Computed values

H2InAsO5 (P-1); HSE06; unit-cell parameter a: 5.597 angstrom; lattice parameter b: 5.697 angstrom; c lattice constant: 6.780 angstrom
tetragonal SrMg$_6$Al$_2$ (P4/mmm, no. 123); r²SCAN; unit-cell parameter a: 4.653 angstrom; c lattice constant: 10.12 angstrom
2H-TaS$_2$; r²SCAN+D3(BJ); unit-cell parameter a: 3.321 angstrom; c lattice constant: 12.29 angstrom; mass per unit volume: 6.934 g/cm^3; mean NN distance: 2.467 angstrom; average interlayer spacing: 6.142 angstrom [lab value: a = 3.315 Å (2H), density = 6.86 g/cm³ (hexagonal)]
orthorhombic LaGaO3 (Pnma), Eu substituting for La, 1 in 8; PBEsol; unit-cell parameter a: 5.497 angstrom; lattice parameter b: 7.762 angstrom; c lattice constant: 5.481 angstrom; average of the 8 shortest interatomic distances from the doping site: 2.520 angstrom; per-atom volume change ΔV/V$_0$: -0.406 %